compound, symmetry, case, method, remark, orientationally averaged effective hole mass (harmonic average) [mₑ]
tetragonal BaSrSe4Te2, "P-4, #81", "m/n superlattice, m = 1, n = 1", DFT-PBEsol, -, 0.308
trigonal Ga4TeSeS2, "P3m1, #156", "m/n superlattice, m = 1, n = 1", rev-vdW-DF2, doubtful: the gap is so narrow that the bands may be inverted, 0.246